Calculations on the (855) face of molybdenum [Im-3m] (off-cut from (211), not reconstructed) with DFT (PBEsol) (remark: not checked against measurements) yield a work function Φ of 4.10 eV. In the lab, Mo (bcc, Im-3m) shows a work function of 4.6 eV.
Calculations on an O atom (bonded to 1 In, 2 Ga and 1 Zn; 3.66 Å from the defect) at an O vacancy (charge 0; the missing O was bonded to 1 Ga and 3 Zn; nearest metals Zn at 1.7 Å, Ga at 1.8 Å, Zn at 2.2 Å, Zn at 3.3 Å and Zn at 3.5 Å) in low-density amorphous structure of InGaZnO4 at 5.53 grams per cubic centimetre with r2SCAN meta-GGA (remark: not checked against measurements; a learned potential made the glass; with the core hole its sign may differ) yield a ΔEB(O 1s, initial state) with respect to the pristine-film O average of 0.01 eV and an initial-state chemical shift of the O 1s XPS binding energy from the same atom's defect-free value of -0.14 eV.
With r2SCAN molecular dynamics, we obtain for one impact of a neutral 5 eV H atom on Cl-Si(100)(2×1) with one Si-Cl bond on each dimer atom (incident along the normal, on a line that passes 1.91 Å from Si 1.2 Å below the top and 0.14 Å from Si 2.5 Å below the top, slab at 0 K, depths below the host's highest atom, negative above it) (remark: one trajectory, not a mean) a substrate kinetic energy Ek at 0.3 fs of 0.00 eV, a substrate kinetic energy Ek at 2.3 fs of 0.00 eV, a substrate kinetic energy Ek at 4.4 fs of 0.00 eV, a substrate kinetic energy Ek at 6.4 fs of 0.00 eV, a substrate kinetic energy Ek at 8.4 fs of 0.00 eV and a substrate kinetic energy Ek at 10.4 fs of 0.00 eV.
Calculations on the mean line of the regular Si atoms inside the amorphous SiO2 in a stack of SiO2 on (11-20) 4H-SiC with PBEsol ΔSCF on HSE06 geometries (remark: one small model of the interface; the frozen core made Si's shifts 12% too large in test molecules; includes this model's interface dipole) yield a Si 2p core-level shift with respect to the mean binding energy in the 4H-SiC interior of 2.36 eV.
Calculations on an α-cristobalite SiO2(101) surface carrying 4.9 fluorine atoms per nm² that has then adsorbed 2.5 HF per nm² (1.63 nm² surface cell) with r2SCAN+rVV10 (remark: a rebuilt layer, which a real surface needn't reach) yield a number of cleaved back bonds in the supercell of 8.
Calculations on an isolated N⁰–Al⁰ atom pair (lowest-energy state found, with respect to the isolated atoms) with scalar-relativistic LDA (remark: not checked against measurements) yield an interaction potential at an internuclear distance of 0.07 Å of 11764.7 eV, an interaction potential at an internuclear distance of 0.1 Å of 6976.9 eV, an interaction potential at an internuclear distance of 0.125 Å of 4897.1 eV, an interaction potential at an internuclear distance of 0.15 Å of 3615.0 eV, an interaction potential at an internuclear distance of 0.2 Å of 2188.2 eV and an interaction potential at an internuclear distance of 0.25 Å of 1435.5 eV.
Calculations on CH3CH2CHCH2 adsorbed on the Ru (10-11) facet with optB88-vdW//rev-vdW-DF2 (remark: the same calculation in rev-vdW-DF2 missed its lab check on binding energies) yield an adsorption free energy in the harmonic approximation at 200 °C and 10 Pa of -0.34 eV, an adsorption free energy in the harmonic approximation at 300 °C and 10 Pa of -0.06 eV and an adsorption free energy in the harmonic approximation at 400 °C and 10 Pa of 0.21 eV.
Calculations on the ligand transfer F* + NbCl5 → Cl* + NbFCl4, which hands Cl to a top Ga atom (originally bonded to 3 F and 2 O) on β-Ga2O3(010) slab with a fluorinated surface holding 11.6 F per nm² (1.37 nm² surface cell) with transition-state theory on ωB97M-V//r2SCAN+rVV10 (remark: r2SCAN+rVV10 missed its lab check on barriers; a higher saddle may lie on the way; a lower path may exist; the products lie above the transition state; the surface is metastable, as it has a lower form) yield a base-10 logarithm of the forward rate constant in s⁻¹ at 150 °C, with the adsorbed state as the initial state of 6.7, a base-10 logarithm of the forward rate constant in s⁻¹ at 250 °C, with the adsorbed state as the initial state of 7.7 and a base-10 logarithm of the forward rate constant in s⁻¹ at 350 °C, with the adsorbed state as the initial state of 8.5.
With transition-state theory on PBE0-D3(BJ) with Lindemann falloff, we obtain for the gas-phase reaction SiH3OCH(CH2N(CH3)2)(CH3) → SiHOCH(CH2N(CH3)2)(CH3) + H2 (remark: the same calculation in ωB97M-V missed its lab check on main-group rates) a log10(k_uni/s⁻¹) at 300 °C, 100 Pa N2 buffer gas of -9.1.
With RPBE, we obtain for Si on Ge's site next to interstitial H in diamond-cubic Ge [Fd-3m] (at the measured lattice, charge -1, C3v symmetry) (remark: the cell may be too small) a H–Si bond length at the defect (64-site supercell, single k-point) of 1.571 Å.
With DFT (PBEsol), we obtain for the band of the umbrella of CH3 bonded to Si (3 modes per cell) at the reacting site after the step O-H* + SiMe3(NMe2) → O-SiMe3* + HNMe2 on hydroxylated (0001) surface of α-Al2O3 at a bridging OH coverage of 15.3 nm⁻² (cell area 1.4 nm²) (remark: not checked against measurements; the product may have lower forms) an absolute IR intensity A per cell (E-field perpendicular to the surface) of 31 km/mol.
With ωB97M-V//ωB97X-D3(BJ), we obtain for the gas-phase dissociative electron attachment e⁻ + SiF3(OtBu) → SiF2(OtBu)⁻ + F (remark: not checked against measurements) a thermochemical threshold at 0 K of 4.97 eV.